Simulation summary

Formula, Space group, Theory, Volumetric mass density [g/cm^3], Decomposition energy (negative if stable) [meV/atom], Cohesive energy [eV atom⁻¹]
Be2GeSiBN5, C2, r²SCAN, 4.08, 102, 5.67